Computed values

Calculations on a Pb-for-Ga substitution ($\mathrm{Pb_{Ga}}$) (site 2 of 2) in CaGa$_4$O$_7$ (C2/c) (1 out of 8) with r2SCAN yield a net spin moment of the cell of 1 μB and a largest spin moment on one atom of 0.212 μB.

Calculations on K$_8$BC$_7$ (P2) (distant pair) with HSE12 (remark: doubtful: it includes the strain energy of another functional's geometry) yield an interaction energy of the pair (negative for attraction) of 0.009 eV.